Calculated properties

| Formula | System | Theory | Remark | Energy of the transition state less that on the clean surface, both relative to the gas [eV] |
|---|---|---|---|---|
| Cl elimination from adsorbed SiH2Cl2 to adsorbed SiH2Cl on Si-terminated PtSi(011) (lattice axes b < a < c) carrying 5.1 F/nm² | surface cell area 1.58 nm² | optB88-vdW//rev-vdW-DF2 | the same calculation in rev-vdW-DF2 missed its lab check on clean surfaces' barriers; it binds differently on the clean surface | 1.31 |
| elementary step AlH(CH3)2* → AlH(CH3)* + CH3* on RhAl(110) (Al/Rh termination) precovered with 3.0 PF3 per nm² | surface cell area 1.01 nm² | optB88-vdW//rev-vdW-DF2 | the same calculation in rev-vdW-DF2 missed its lab check on clean surfaces' barriers; the layer rearranges into a higher form than its reference, and a lower one may exist; the clean surface's value is doubtful | 0.23 |
| reaction Mo(CH2CHCH2)Cp(CO)2* → Mo(CH2CCH2)Cp(CO)2* + H* on Mo(321) precovered with 1.8 CH2CHCH2 per nm² | surface cell area 1.67 nm² | RPBE//rev-vdW-DF2 | the layer rearranges into a higher form than its reference, and a lower one may exist; the search may have missed a lower arrangement of the layer; the clean surface was searched harder than the layer; it binds differently on the clean surface | 2.10 |
| loss of CH3 from adsorbed Al(CH3)3, giving Al(CH3)2* and CH3*, on Al-terminated Al3Ta(110) already carrying 8.6 CH3O per nm² | surface cell area 1.4 nm² | optB88-vdW//rev-vdW-DF2 | the same calculation in rev-vdW-DF2 missed its lab check on clean surfaces' barriers; the layer has a lower arrangement that the search missed; the saddle has no imaginary mode on a rigid slab; the surface itself rearranges; the layer rearranges into a higher form than its reference, and a lower one may exist; the clean surface was searched harder than the layer; getting through the layer probably has a higher barrier; it binds differently on the clean surface; the clean surface's value is doubtful | 2.14 |